formula & space group & functional & compression modulus [GPa] \\
\hline
AlVO3 & R3c & r2SCAN+U & 233 \\
Ca2Ga2O5 & Ima2, orthorhombic & DFT (r2SCAN) & 145 \\
As4Ba3Si2 & C2/c, monoclinic & DFT (r2SCAN) & 41 \\
BaNiZn2 & Cmcm, orthorhombic & DFT (r2SCAN) & 50 \\
Cd3Pt2Tb3 & P-62m, hexagonal & DFT (r2SCAN) & 83 \\
As2GaK2Na & Ibam, orthorhombic & DFT (r2SCAN) & 24 \\
SnB4O7 & Pmn21 & DFT (r2SCAN) & 146 \\
Co5MnZn4 & P4/mmm, tetragonal & DFT (r2SCAN) & 142 \\
Ba5Y3S8 & R-3m & DFT (r2SCAN) & 61 \\
V3MoO6 & R3 & DFT (r2SCAN) & 213 \\
MnNi8Sc3 & R3m, rhombohedral & DFT (r2SCAN) & 158 \\
Fe7Ta6 & R-3m, rhombohedral & DFT (r2SCAN) & 194 \\